Calculated properties

With r²SCAN+rVV10, we obtain for Fm-3m Ir(111) on P-6m2 InSe(0001) a minimum atom–atom distance between film and substrate of 2.55 Å and an interface dipole barrier of 0.97 eV.
Calculations on AlN (0001)A (P6₃mc) with a HfS₂ (0001) (P3̄m1) overlayer with r²SCAN+rVV10 yield a work of separation W_sep of 1.11 J m-2, a minimum atom–atom distance between film and substrate of 1.69 Å and an interface dipole barrier of 1.32 eV.
With dielectric-dependent PBE0, we obtain for GaN covered by a-Nb₀.₈Ta₀.₂O₂.₅ (remark: a learned potential made the glass) a calculated band-gap energy of the gate insulator of 5.124 eV.
With r²SCAN, we obtain for the interface between crystalline Hf₃NbN₄ and a-ZrO₂, interfacial oxygen 4.5 nm⁻² (remark: a learned potential made the glass; this method failed its lab check) a gate electrode EWF of 4.118 eV.
Calculations on a Ti (0001) coating on zircon-type HfSiO₄ (100) with r²SCAN+rVV10 with HSE06 band edges yield a φ_Bn of 2.29 eV.
With r²SCAN+rVV10 with HSE06 band edges, we obtain for RbHoO₂ (0001) (R3̄m) covered by Ag₂SeO₄ (001) (Fddd) (remark: 4f levels left out) a valence-band edge of Ag₂SeO₄ above that of RbHoO₂ of -0.99 eV and a conduction-band edge of Ag₂SeO₄ above that of RbHoO₂ of -4.02 eV.
Calculations on the In₀.₆₂₅Ga₀.₃₇₅As₀.₇₅P₀.₂₅/InₓGa₁₋ₓP (x = 0.6875) heterojunction, pseudomorphic on InP(001) with HSE06 with spin–orbit coupling yield a conduction-band edge of In₀.₆₈₇₅Ga₀.₃₁₂₅P above that of In₀.₆₂₅Ga₀.₃₇₅As₀.₇₅P₀.₂₅ of 0.333 eV, a valence-band edge of In₀.₆₂₅Ga₀.₃₇₅As₀.₇₅P₀.₂₅ above that of In₀.₆₈₇₅Ga₀.₃₁₂₅P of 0.233 eV, a calculated energy gap of In₀.₆₂₅Ga₀.₃₇₅As₀.₇₅P₀.₂₅ of 0.764 eV and a calculated energy gap of In₀.₆₈₇₅Ga₀.₃₁₂₅P of 1.329 eV.
Calculations on NbBO₄ (110) (I4₁/amd) covered by GdGaO₃ (110) (Pnma) with r²SCAN+rVV10 with HSE06 band edges (remark: 4f levels left out) yield a valence-band edge of GdGaO₃ above that of NbBO₄ of 0.19 eV and a conduction-band edge of GdGaO₃ above that of NbBO₄ of 1.71 eV.